Simulation summary

Formula; Symmetry; Theory; Remark; Magnetic moment per atom [μB per atom]
cation-ordered rock salt NbLi3O4; -; r²SCAN; -; 0.0
cubic Mo4GaTe4Se4; F-43m; r²SCAN; the magnetic order is undecided; 0.1
MgSb2; C2/m; r2SCAN+rVV10; -; 0.0
Mg3HfIr4; Im-3m; r²SCAN; -; 0.0
Ag3Hg2In3Te8; P-4; r²SCAN; -; 0.0
hexagonal AlOs3Gd2; P63/mmc; r²SCAN; -; 2.1
HfNiAu; Pnma; r²SCAN; -; 0.0
GdAsTe; Pnma; r²SCAN; -; 0.0
Mg2CdZnO4; Pmn21; r²SCAN; -; 0.0
SrZr5O11; Cmcm; r²SCAN; -; 0.0
monoclinic InTeBr; P21/c; r2SCAN+rVV10; -; 0.0
SnIrSe; P21/c; r²SCAN; -; 0.0
cubic Mn2ZnS4; Fd-3m; r²SCAN; -; 1.1
W5Si3-type Cr5Si3; -; r²SCAN; -; 0.0
trigonal Al2DySi2; P-3m1; r²SCAN; 4f moments left out; 0.0
tetragonal Ga3Co4Ta; I4/mmm; r²SCAN; -; 0.3
tetragonal BaO2; I4/mmm; PBE0; -; 0.0
Mg2CdZnSe4; I-42m; r2SCAN+rVV10; -; 0.0
TlAlF4; C2/c; PBE0; -; 0.0
B2 CdCa; Pm-3m; r2SCAN+rVV10; -; 0.0
tetragonal PdScLa; P4/nmm; r²SCAN; -; 0.0
MgHgCd2Se4; I-42m; HSEsol; -; 0.0
vaesite (NiS2); -; r²SCAN; -; 0.0
orthorhombic ordered Mg0.8Zn0.2Se; Cmc21; r²SCAN; -; 0.0
orthorhombic GaBi3O6; Cmc21; r2SCANh; -; 0.0
breithauptite (NiSb); P63/mmc; revTPSS; -; 0.0
α-Al; -; r²SCAN; -; 0.0
tetragonal Fe8CoZn3O16; P-4m2; r²SCAN; -; 0.0
Hf3Nb2B6; Cmmm; r²SCAN; -; 0.0
tetragonal SnBiO2Cl; I4mm; HSE06+D3; -; 0.0
hexagonal Zn3Ni2Sc3; P-62m; r²SCAN; -; 0.0
orthorhombic PtPa2; Fmmm; r²SCAN; -; 0.0